First-principles data

a-Ge–Se–S (30 at.% Ge, 53 at.% Se and 17 at.% S)
functional: r2SCAN+rVV10
remark: a learned potential made the glass
density ρ: 3.809 g/cm³
Young's modulus E: 15.531 GPa
average number of nearest neighbors per atom: 2.600
average bond length: 2.340 Å
formation energy per atom: -0.194 eV/atom

amorphous Fe–Ta–B–C alloy (67 at.% Fe, 5 at.% Ta, 22 at.% B and 6 at.% C)
functional: DFT (r2SCAN)
remark: a learned potential made the glass; this method failed its lab check
phonon thermal conductivity at 300 K: 0.77 W/(m K)

amorphous Nb73Ge27 oxide
functional: r2SCAN+rVV10
remark: a learned potential made the glass; this method failed its lab check; its conductivities tend to be low
Allen-Feldman thermal conductivity at 300 K: 0.648 W/(m K)
thermal diffusivity a (T = 300 K): 0.340 mm²/s

a-Ge–Te–Se (30 at.% Ge, 22 at.% Te and 48 at.% Se)
functional: r2SCAN+rVV10
remark: a learned potential made the glass; this method failed its lab check; its conductivities tend to be low
Allen-Feldman thermal conductivity at 300 K: 0.132 W/(m K)
thermal diffusivity a (T = 300 K): 0.106 mm²/s